Simulation summary

1. dried a-SiO$_2$ with strained, exposed Si atoms and 1.4 free OH groups per nm², C atom (in C4F6; bonded to F and 2 C, and to Si of the surface) of reacted hexafluorobutadiene (inserted into a surface Si-O bond), coverage 0.69 per nm²: HSE06 ΔSCF on r²SCAN+rVV10 geometries (remark: not checked against measurements; one small patch, and a learned potential made the glass; the surface is metastable, as it has a lower form; other products may be lower) core-level C 1s binding-energy shift (relative to C bonded to 2 C and F in gaseous C4F6) -0.80 eV